Q: What does HSE06 hybrid DFT give for a Cl-on-As substitution in zincblende aluminium arsenide?
A: The (0/2+) CTL above the VBM is 1.46 eV and the (0/2+) CTL below the CBM is 0.63 eV.

Task: estimate the LC-ωPBE-D3(BJ)/SMD//B3LYP-D4 result for the aqueous cleavage of the In-P bond of In(OH)2(H2O)-PH2 (a cluster model of InP) by water (no further explicit waters, etchant at 1 mol/L, hydrolysis) (remark: this method missed its lab check; a lower path may exist; the metal has fewer neighbors than in many solids, so may react far more easily than its film; the metal may hold too few waters; ωB97M-V's barriers on metals are below measured ones).
Answer: ΔG‡(25 °C, largest rise from reactants or any earlier minimum) 132.5 kJ/mol and log10(k_Eyring/s⁻¹) per bond at 25 °C in pure water -10.4